aqueous cleavage of the B-N bond of B(OH)2-NHB(NH2)2 (a cluster model of boron nitride) by water (helped by H3PO4), associative attack at 1 molar etchant, with 3 more water molecules included explicitly | LC-ωPBE-D3(BJ)/SMD//B3LYP-D4 (remark: this method missed its lab check; the change with temperature is unreliable) | log10 of the Eyring rate per bond in s⁻¹ (80 °C, 1 mol/L of etchant) 5.5 | log10 of the Eyring rate per bond in s⁻¹ (160 °C, 1 mol/L of etchant) 4.9
gas-phase EI fragmentation pathway SiCl2(AsH3) + e⁻ → [SiCl2]⁺ + AsH3 + 2e⁻ | CCSD(T)//ωB97X-D3(BJ) (remark: not checked against measurements) | thermochemical threshold energy at 0 K 9.75 eV
BCl3 adsorbate on a hydroxylated monoclinic ZrO2(-111) surface with a bridging OH coverage of 4.5 per nm², undissociated, 0.75 molecules/nm² | rev-vdW-DF2//r2SCAN+rVV10 (remark: not checked against measurements; a bond of the surface opens) | adsorption energy (negative if bound) -2.30 eV
the hcp Ru(10-10) / 6.9 F atoms per nm² / hcp Ru(10-10) junction, listed from the bottom up, close-packed rows parallel | GGA-PBEsol (remark: the same calculation in r2SCAN missed its lab check; an idealized interface; a lower structure may exist) | work of separation (at the weakest cut) 3.37 J/m²
antipolar orthorhombic (Pbca) ZrO2 with Ce on 6.25% of the cation sites, clamped to the polar phase's (111) plane at -1% biaxial strain, in its own lowest orientation, one quasi-random Zr30Ce2O64 cell | LDA (remark: not checked against measurements) | energy relative to the polar Pca21 film -9.5 meV per formula unit
tetragonal Ga4Ca (I4/mmm, No. 139), DFT-r2SCAN optimised crystal structure | GGA-PBEsol | product ρλ of resistivity and mean free path (constant mean free path, along a) 16.3 ×10⁻¹⁶ Ω m² | product ρλ of resistivity and mean free path (constant mean free path, along c) 44.6 ×10⁻¹⁶ Ω m² | product ρλ of resistivity and mean free path (constant mean free path, from the conductivity's mean over directions) 20.7 ×10⁻¹⁶ Ω m²
N-doped SiGe (F-43m, 3.7×10²⁰ cm⁻³, 1.56% of Ge sites substituted), ordered alloy phase, neutral dopant superlattice, r2SCAN cell parameters of the undoped host, 3m symmetry at the dopant, SOC excluded | TASK on r2SCAN geometries (remark: not checked against measurements; the conduction band edge is ill-defined) | shift on doping of the lowest level into which the conduction band edge splits (minority spin) -0.181 eV | spectral weight of the lowest level into which the conduction band edge splits (minority spin) 31 % | shift on doping of the second-lowest level into which the conduction band edge splits (minority spin) 0.059 eV | spectral weight of the second-lowest level into which the conduction band edge splits (minority spin) 40 % | shift on doping of the third-lowest level into which the conduction band edge splits (minority spin) 0.141 eV | spectral weight of the third-lowest level into which the conduction band edge splits (minority spin) 26 %
water-solvated [ZnCl(OH)(H2O)2] complex, distorted tetrahedral, singlet | B3LYP-D4/C-PCM with no outer waters | O-H bond length of the most positive H 0.972 Å | zero-point energy 161.8 kJ/mol | coordination number of Zn 4
organosilicate glass (SiCOH) with CH2 as a quarter of its bridges (modelled as Si32C16O48H32), reaction Si-C + HF → Si-F + H-C of one molecule with one Si-C bond, at one 1.87 Å bond picked for a low product, with the attacked Si bonded to 2 O and 2 C, and the leaving C to 2 H and 2 Si at angles of 107°, 111° and 116° to the bond | transition-state theory on r2SCAN+rVV10 (remark: not checked against measurements; the glass is a bond-switching model; no tunnelling or back reaction) | log10 of the prefactor in s⁻¹ (including the zero-point term, 900 °C) 12.6
biaxially strained (+1.5%) clean Si(001)-(2×1), reaction SiH4(g) → SiH3* + H* (dissociative adsorption) at the two atoms of one dimer (bare Si and bare Si), 2.44 nm² surface cell | r2SCAN+rVV10 (remark: this method missed its lab check on barriers) | activation barrier (from the adsorbed state) 0.19 eV | transition-state energy (relative to the separated reactants) -0.21 eV | reverse barrier 2.04 eV
interstitial N2 in a-InGaZnO4 (cooling rate 270 K/ps), vs. gas-phase N2, Fermi level set to the CB edge, site by a void, relaxed structure for q = 0: N2 molecule, zero metal coordination on each N | DD-PBE0 (remark: a learned potential made the glass; not checked against measurements; without dispersion; one site in one model) | formation energy (charge 0) 0.22 eV
the reaction MoH* + H* → Mo* + H2* on Mo(111) | RPBE//rev-vdW-DF2 (remark: this method puts whole depositions too far uphill) | reaction energy (each species adsorbed separately) 0.98 eV
one Zn atom on free-standing graphene with a six-atom hole (one ring) whose 6 rim atoms each carry one H | HSE06+rVV10 on r2SCAN+rVV10 geometries (remark: the same calculation in r2SCAN+rVV10 missed its lab check) | binding energy (at its deepest site, against the free atom, positive if bound) 0.19 eV | energy relative to the free atom (at the transition state for passing through) 1.99 eV | energy relative to an adatom on the pristine sheet (at its deepest site) -0.04 eV | energy relative to an adatom on the pristine sheet (at the transition state for passing through) 2.14 eV
TiO2:Ga,Ta (rutile, 2 Ga_Ti + 2 Ta_Ti in 8 f.u.), minimum-energy arrangement among those tried, cell and ions relaxed to zero stress, Imm2, a ≤ b along the undistorted rutile axes, single-domain state, fixed cell, 0 K | LDA (remark: the same calculation in r2SCAN+rVV10 missed its lab check; functionals disagree on whether it's polar; the cell is polar, so this may be a frozen ferroelectric's response; undoped rutile TiO2 comes out much too soft) | mean static permittivity 107 | static permittivity along a 129 | static permittivity along b 129 | static permittivity along c 63.1
neutral Ti atom interacting with a neutral Ru atom in vacuum, putative electronic ground state | scalar-relativistic r2SCAN | highest occupied orbital energy (0.25 Å apart) -7.36 eV | highest occupied orbital energy (0.3 Å apart) -5.90 eV | highest occupied orbital energy (0.35 Å apart) -5.88 eV | highest occupied orbital energy (0.4 Å apart) -4.92 eV | highest occupied orbital energy (0.45 Å apart) -4.06 eV | highest occupied orbital energy (0.5 Å apart) -2.03 eV
reaction of Ga(CH3)3 with SiHCl3 to form Ga(SiCl3)(CH3)2 and CH4 in the gas phase | transition-state theory with Eckart tunneling on PW6B95-D3(BJ)//ωB97X-D3(BJ) (remark: not checked against measurements) | log10 of the rate constant in cm³ molecule⁻¹ s⁻¹ (100 °C, high-pressure limit) -31.4 | log10 of the rate constant in cm³ molecule⁻¹ s⁻¹ (200 °C, high-pressure limit) -28.0 | log10 of the rate constant in cm³ molecule⁻¹ s⁻¹ (300 °C, high-pressure limit) -25.6 | log10 of the rate constant in cm³ molecule⁻¹ s⁻¹ (400 °C, high-pressure limit) -23.9